First-principles data

| Compound | Case | Functional | Remark | φBn at the interface where P points from the electrode into the film [eV] | n-type Schottky barrier with polarisation pointing towards the interface [eV] | Hole barrier height for polarization directed away from the interface [eV] | Φp (P pointing toward the interface) [eV] |
|---|---|---|---|---|---|---|---|
| MFM capacitor at V = 0 (film: Pca21 Hf₀.₅Zr₀.₅O₂ (001), both electrodes: TiN (111) with Ti termination) | 8 cation planes thick, ordered alloy, rock-salt TiN strained to fit the film, abrupt single-domain model, polarization counted from cubic fluorite, with Mo in place of the metal of the electrode's first plane at its top interface, polarized toward the top interface | RPBE on r²SCAN+rVV10 geometries | the same calculation in HSE06 missed its lab check | 0.86 | 1.77 | 3.31 | 2.40 |
| a shorted capacitor of tetragonal (P4mm) PbZr0.5Ti0.5O3 (001) between Cu(001) electrodes | 16 cation planes thick, ending in (Zr,Ti)O2 below and PbO above, ordered alloy, fcc Cu strained to fit the film, single domain, polarized away from the top interface | r²SCAN+rVV10 | the same calculation in HSE06 missed its lab check; an interface reacted | 0.96 | 0.36 | 1.85 | 2.45 |
| wurtzite-type Al₀.₆₇Sc₀.₃₃N(0001) capacitor with Ti-terminated TiN(111) electrodes at zero bias | 8 cation planes thick, ordered alloy with zigzag chains of the rarer cation, rock-salt TiN strained to fit the film, abrupt single-domain model, with 1 N removed and 1 O added for each outermost cation at its top interface, polarized away from the top interface | r²SCAN+rVV10 | the same calculation in HSE06 missed its lab check; the electrode is strained by up to 5.6% | 1.08 | 1.77 | 2.32 | 1.63 |
| orthorhombic (Pca2_1) Hf₀.₅Zr₀.₅O₂(111) ferroelectric capacitor with Ru(0001) electrodes at zero bias | 6 cation planes thick, ordered alloy, hcp Ru strained to fit the film, abrupt single-domain model, polarization counted from cubic fluorite, with Ta in place of the metal of the electrode's first plane at its top interface, polarized toward the top interface | RPBE on r²SCAN+rVV10 geometries | the same calculation in HSE06 missed its lab check; the film became distorted at an interface | 1.57 | 1.08 | 2.56 | 3.05 |